Simulation summary

| crystal | case | theory | remark | quadrupole coupling C_Q of ¹⁷O [MHz] |
|---|---|---|---|---|
| low-density amorphous InGaZnO$_4$ (5.53 g/cm³) | O atom (bonded to 1 Ga and 2 Zn at 1.84 to 1.95 Å), quenched structure 8, no defects | HSE06 on r²SCAN geometries | such values missed their lab check; a learned potential made the glass | 5.78 |